Calculated properties

CoPd₄Zn [P4/mmm, No. 123] | HISS | DOS within ~0.2 eV of EF 0.244 states/eV per atom | spin polarisation of the electronic states near the Fermi level -21.81 % | largest local spin magnetic moment μ_spin 2.543 μ_B
BaLuP₂O₈ [P-3m1, No. 164], 4 GPa | TM | calculated E_gap 0.00 eV
Ti₅Nb [P6/mmm, No. 191] | GGA-PBEsol | volume per atom 16.7 Å³ per atom
HIrS₂ [Pmn2₁, No. 31] | GW (G0W0 from r2SCAN) | energy at which optical absorption first reaches 10 per micrometre 2.018 eV | n(193 nm) 2.051 | imaginary refractive index (193 nm) 1.239
InAlS₃ [R3c, No. 161], (0001) in-plane biaxial strain of -1% | MACE-MPA-0 (machine-learned potential) | volume per atom 19.6 Å³ per atom
tetragonal rutile tin dioxide, under uniaxial strain of +0.8% in the [110] direction | HSE | calculated E_gap 2.88 eV [measured: SnO2 (P42/mnm): band gap 3.5 eV (n-type electrode)]
Mn₂Ga₃ [P4/m, No. 83], in the ferromagnetic phase | MGGAC | DOS within ~0.4 eV of EF 0.399 states/eV per atom | spin polarisation of the electronic states near the Fermi level -20.57 % | largest local spin magnetic moment μ_spin 3.227 μ_B
YSc₄GaN₆ [P2/m, No. 10], under uniaxial strain of +3% in the [100] direction | r²SCAN | a-axis length 5.730 angstrom | lattice constant b 3.186 angstrom | unit-cell parameter c 7.864 angstrom | mass per unit volume 4.888 g cm⁻³ | average nearest-neighbor distance 2.226 angstrom | shortest bond length from N to its first coordination sphere 2.192 angstrom
Y3GeN [Pm-3m], on the lattice of La3GeN | r²SCAN | DOS within ~0.2 eV of EF 0.712 states/eV per atom
RbCoSe₂ [C2/c, No. 15] | SevenNet-0 (machine-learned potential) | volume per atom 30.4 Å³ per atom
PdNi₆Ag₂In₃ [P3m1, No. 156] | PET-OMat-S (machine-learned potential) (remark: without LO-TO splitting) | top zone-centre optical mode 259 cm⁻¹
RhCo2CuAl4 [R-3m] | GGA-PBEsol | ΔEf -0.61 eV/atom
Zr3Nb3Ir2 [Pmm2], on the lattice of Ti3Nb3Ir2 | PET-OMat-S (machine-learned potential) | Hill shear modulus 86.60 GPa | VRH Young's modulus 234.6 GPa | VRH Poisson's ratio 0.354 | longitudinal wave velocity of the polycrystalline aggregate 5.725 km/s | vt (polycrystal) 2.719 km/s | Debye temperature ΘD from the average sound velocity 357.0 K
Co3Zn2Sn [P-3m1], on the lattice of Co3Zn2Ge | r²SCAN | calculated E_gap 0.00 eV
Cr₄Fe₂PtNi₃ [P4mm, No. 99] | GGA-PBEsol (remark: doubtful) | volume per atom 11.3 Å³ per atom
marcasite iron disulfide, uniaxially strained by +2.4% along [010], zero transverse strain | r²SCAN | reciprocal of the direction-averaged inverse hole effective mass 0.888 mₑ | strain energy Es 9.156 meV atom⁻¹ | uniaxial stress (tension positive) 8.995 GPa